DFT results

At the transition-state theory on r2SCAN+rVV10 level, the reaction O-H* + MoO2Cl2 → O-MoO2Cl* + HCl at a full inhibitor layer of (dimethylamino)trimethylsilane (bound by SiMe3(NMe2) + H* → SiC3H9* + C2H7N; 2.5 per nm²) on α-cristobalite SiO2(101) with 4.9 single silanols per nm² (1.63 nm² cell, gas at 10 Pa) (remark: not checked against measurements; with estimated vibrations) shows an Ea(from adsorbed state, 400 °C) in the Arrhenius rate law of 0.84 eV, a log10 of the prefactor of the reaction from the adsorbed state in s⁻¹ at 400 °C of 10.6, a log10 of the rate constant from the adsorbed state in s⁻¹ at 400 °C of 4.3, a log10 kr (reverse reaction, kr in s⁻¹) at 400 °C of 9.3 and a log10 of the reactive uptake coefficient at 400 °C of -10.1. At the transition-state theory on rev-vdW-DF2//r2SCAN+rVV10 level, the reaction CF3C2H4SH → C3H4F3S* + H* (by S-H scission) on bare Mo(110) (1.12 nm² cell, gas at 10 Pa) (remark: this method missed its lab check on sticking probabilities) shows an Ea(from adsorbed state, 250 °C) in the Arrhenius rate law of 0.15 eV, a log10 of the rate constant from the adsorbed state in s⁻¹ at 250 °C of 11.1, a log10 kr (reverse reaction, kr in s⁻¹) at 250 °C of -4.4 and a log10 of the reactive uptake coefficient at 250 °C of 0.0. At the transition-state theory on HSE06-D3(BJ)//r2SCAN+rVV10 level, the reaction N-H* + TiBr4 → N-TiBr3* + HBr on NH2/NH-terminated amorphous Si3N4 (4.3 NH2/nm², 4.3 NH/nm²) (lateral cell area 1.16 nm², under 10 Pa of gas) (remark: r2SCAN+rVV10 missed its lab check on sticking probabilities; includes a surface proton's move; its edge-sharing tetrahedra may be unusually reactive; one patch of a glass that a learned potential made; the saddle may be that of another motion; the slab has a lower form) shows an Ea(from adsorbed state, 250 °C) in the Arrhenius rate law of 1.31 eV and a log10 of the rate constant from the adsorbed state in s⁻¹ at 250 °C of 0.4. According to transition-state theory on optB88-vdW//r2SCAN+rVV10, the reaction Ru(dmbd)(CO)3 → C9H9O3Ru* + H* (by C-H scission; Ru(dmbd)(CO)3 = tricarbonyl(2,3-dimethylbutadiene)ruthenium) at a full inhibitor layer of 3-hexyne (bound by hexyne → C6H9* + ½ H2; 3.2 per nm²), less one molecule per cell, on clean (0001) surface of ruthenium (lateral cell area 1.57 nm², under 10 Pa of gas) (remark: not checked against measurements; with estimated vibrations) has an Ea(from adsorbed state, 250 °C) in the Arrhenius rate law of 1.44 eV, a log10 of the rate constant from the adsorbed state in s⁻¹ at 250 °C of -2.1 and a log10 of the reactive uptake coefficient at 250 °C of -15.2. At the transition-state theory on rev-vdW-DF2//r2SCAN+rVV10 level, the reaction O-H* + SiH3Me → O-SiH2Me* + H2 (SiH3Me = methylsilane) on amorphous Al2O3 with 7.2 OH per nm² (1.11 nm² cell, gas at 10 Pa) (remark: this method missed its lab check on sticking probabilities; a higher saddle may lie on the way; includes a surface proton's move; one patch of a glass that a learned potential made; other bonds change too; the slab has a lower form) shows an Ea(from adsorbed state, 250 °C) in the Arrhenius rate law of 0.67 eV and a log10 of the rate constant from the adsorbed state in s⁻¹ at 250 °C of 4.0. According to transition-state theory on optB88-vdW//r2SCAN+rVV10, the reaction [C4H11O3P]* + Ru(tmm)(CO)3 → [C4H11O3P]Ru(tmm)(CO)2* + CO (Ru(tmm)(CO)3 = tricarbonyl(trimethylenemethane)ruthenium) at a full inhibitor layer of butylphosphonic acid (bound by BuPO3H2 + OH* → PC4H10O3* + H2O; 3.3 per nm²) on amorphous HfO2 film surface with an areal OH density of 6.7/nm² (lateral cell area 1.19 nm², under 10 Pa of gas) (remark: not checked against measurements; one patch of a glass that a learned potential made; with estimated vibrations) has an Ea(from adsorbed state, 250 °C) in the Arrhenius rate law of 2.24 eV, a log10 of the rate constant from the adsorbed state in s⁻¹ at 250 °C of -8.4, a log10 kr (reverse reaction, kr in s⁻¹) at 250 °C of 9.0, an activation energy from the local Arrhenius slope for gaseous product desorption at 250 °C of 0.14 eV, a decadic logarithm of the rate constant for release of the gaseous product from the surface in s⁻¹ at 250 °C of 12.5 and a log10 of the reactive uptake coefficient at 250 °C of -19.6. According to transition-state theory on r2SCAN+rVV10, the reaction [C4H10N]* + Ru(tmm)(CO)3 → [C4H10N]Ru(tmm)(CO)2* + CO (Ru(tmm)(CO)3 = tricarbonyl(trimethylenemethane)ruthenium) at a full inhibitor layer of butylamine (bound by BuNH2 → C4H10N* + ½ H2; 5.6 per nm²), less one molecule per cell, on TiN(100) (clean surface) (lateral cell area 1.78 nm², under 10 Pa of gas) (remark: not checked against measurements; a higher saddle may lie on the way; a spectator ligand has slipped on or left its metal; an unconfirmed saddle; its electronic state is in doubt; with estimated vibrations) has an Ea(from adsorbed state, 250 °C) in the Arrhenius rate law of 2.30 eV, a log10 of the prefactor of the reaction from the adsorbed state in s⁻¹ at 250 °C of 11.0 and a log10 of the rate constant from the adsorbed state in s⁻¹ at 250 °C of -11.2. According to transition-state theory on rev-vdW-DF2//r2SCAN+rVV10, the reaction Hf(NO3)4 → HfN4O12* (with its ring open) at a full inhibitor layer of aniline (bound by aniline → C6H6N* + ½ H2; 5.4 per nm²) on bare Cu(111) (1.48 nm² cell, gas at 10 Pa) (remark: not checked against measurements; a surface atom is drawn up, over an unknown barrier; an unconfirmed saddle; its electronic state is in doubt; with estimated vibrations) has an Ea(from adsorbed state, 250 °C) in the Arrhenius rate law of 1.42 eV, a log10 of the rate constant from the adsorbed state in s⁻¹ at 250 °C of -0.7, a log10 kr (reverse reaction, kr in s⁻¹) at 250 °C of 4.3 and a log10 of the site-normalised forward rate (s⁻¹) at 250 °C, reverse step neglected of -10.9. At the transition-state theory on rev-vdW-DF2//r2SCAN+rVV10 level, the reaction Ru(CO)3(tmm·H)* + H2 → RuH(CO)3(tmm·H)* + H* (with that H on an atom that held the fragment, and then RuC7H8O3 leaves to the gas) on amorphous TiO2 (4.1 OH per nm²) with Ru(tmm)(CO)3 chemisorbed as O-Ru(CO)3(tmm·H)* via H transfer from O-H* to the tmm ligand (lateral cell area 1.46 nm², under 10 Pa of gas) (remark: not checked against measurements; a lower path may exist; one patch of a glass that a learned potential made) shows an Ea(from adsorbed state, 250 °C) in the Arrhenius rate law of 1.20 eV, a log10 of the rate constant from the adsorbed state in s⁻¹ at 250 °C of 0.6, a log10 kr (reverse reaction, kr in s⁻¹) at 250 °C of 0.3 and a log10 of the reactive uptake coefficient at 250 °C of -13.7. According to transition-state theory on rev-vdW-DF2//r2SCAN+rVV10, the reaction Ru(PhEt)(Et-chd) → Ru(PhEt)* + Et-chd (Ru(PhEt)(Et-chd) = (1-ethyl-1,4-cyclohexadiene)(ethylbenzene)ruthenium) on Si(100)-(2×1):H with one H per dimer atom (lateral cell area 1.18 nm², under 10 Pa of gas) (remark: this method missed its lab check on sticking probabilities; a lower path may exist; from a constrained structure, not a true saddle; with estimated vibrations) has an Ea(from adsorbed state, 250 °C) in the Arrhenius rate law of 0.46 eV, a log10 of the rate constant from the adsorbed state in s⁻¹ at 250 °C of 6.0 and a log10 of the reactive uptake coefficient at 250 °C of -7.4. According to transition-state theory on r2SCAN+rVV10, the reaction O-H* + Hf(NMe2)4 → O-Hf(NMe2)3* + HNMe2 (Hf(NMe2)4 = tetrakis(dimethylamido)hafnium) at a full inhibitor layer of acetylacetone (enol) (bound by Hacac + OH* → C5H7O2* + H2O; 2.8 per nm²) on wurtzite CoO(0001) with 5.7 bridging OH per nm² (a model of cobalt's native oxide) (1.40 nm² cell, gas at 10 Pa) (remark: not checked against measurements; from a constrained structure, not a true saddle; the true top may be higher; with estimated vibrations) has an Ea(from adsorbed state, 250 °C) in the Arrhenius rate law of 1.55 eV, a log10 of the prefactor of the reaction from the adsorbed state in s⁻¹ at 250 °C of 9.9, a log10 of the rate constant from the adsorbed state in s⁻¹ at 250 °C of -5.1, a log10 kr (reverse reaction, kr in s⁻¹) at 250 °C of 7.4 and a log10 of the reactive uptake coefficient at 250 °C of -17.9. At the transition-state theory on ωB97M-V//r2SCAN+rVV10 level, the reaction C3H9Si* + H2 → C3H10Si + H* at a full inhibitor layer of (dimethylamino)trimethylsilane (bound by SiMe3(NMe2) + H* → SiC3H9* + C2H7N; 2.7 per nm²) on amorphous WO3 with 4.1 OH per nm² (a model of tungsten's native oxide) (1.46 nm² cell, gas at 10 Pa) (remark: r2SCAN+rVV10 missed its lab check on layers' densities and losses; a higher saddle may lie on the way; one patch of a glass that a learned potential made) shows an Ea(from adsorbed state, 250 °C) in the Arrhenius rate law of 2.34 eV, a log10 of the rate constant from the adsorbed state in s⁻¹ at 250 °C of -11.5, a log10 kr (reverse reaction, kr in s⁻¹) at 250 °C of 2.5 and a log10 of the reactive uptake coefficient at 250 °C of -24.3.